DFT results

formula; space group; system; method; remark; WF [eV]
Mg4GaSn5; P4/mmm; (101) surface, 9.9 Å film; HSE; -; 3.77
ZrPdAg; P6_3/mmc; (11-20)-oriented surface, 7.1 Å thick film; HSE; -; 3.80
Ba5Ag; P4/mmm; (110) surface, 5.9 Å film; HSE; -; 2.30
YCoAl2; Cmcm; (001)-oriented surface, 14.0 Å thick film; SOGGA; -; 3.98
Sn2Ge2S3Se5; -; substitutional Al on the Ge site (next to 2 S and 4 Se) in a sheet, 1 of 4 replaced; rev-vdW-DF2; doubtful; 6.36
MgNbRuAl; F-43m; (110)-oriented surface, 17.7 Å thick film; GGA-PBEsol; -; 4.21
SrCo2Ga5; Immm; (100) surface, 5.9 Å film; HSE12; -; 3.78
RbWCl6; R-3m; (11-20)-oriented surface, 14.2 Å thick film; MS-PBEl; -; 5.10
Ti2TaBi; -; (110)-oriented slab, approximately 12 Å thick, with Sb on the outermost Bi sites; GGA-PBEsol; -; 4.29
Rh3In; Pmmn; (100)-oriented surface, 6.8 Å thick film; r²SCAN; -; 4.66
MgLaAgSi2; I-4m2; (100)-oriented surface, 8.5 Å thick film; r2SCAN+SOC; -; 3.69
Ca6Pd5Ag; Cmmm; (010)-oriented surface, 22.3 Å thick film; GGA-PBEsol; -; 2.92
manganese disulfide; -; neutral vacant Mn site in a sheet, 36-atom supercell; mBEEF; -; 6.33
Sr2Cu; I4/mmm; (100)-oriented surface, 9.5 Å thick film; r2SCAN+D3(BJ); -; 2.96
ScAgGa; -; (100) film, about 9 Å thick ({11-20} on the underlying hexagonal axes), with Au for the outermost Ag; AM05; -; 4.17
HfZrCoAs; P2_1/m; (001)-oriented surface, 14.0 Å thick film; HSE; -; 2.53